{"compound": "HgZnSe2", "space_group": "#8", "method": "MS-B86bl", "remark": "doubtful: it includes the strain energy of another functional's geometry", "formation energy [eV per atom]": -0.39}
{"compound": "SnSiGe2", "space_group": "#12", "method": "PET-OMAD-S (machine-learned potential)", "formation energy [eV per atom]": 0.06}